compound & symmetry & method & softest optical mode frequency at q = 0 (negative if unstable) [cm^-1] & mean electronic dielectric constant ε_∞ & directionally averaged long-wavelength refractive index \\
\hline
Y₄InAl₂N₇ & R3m & DFT-PBEsol & 62.67 & 8.718 & 2.953 \\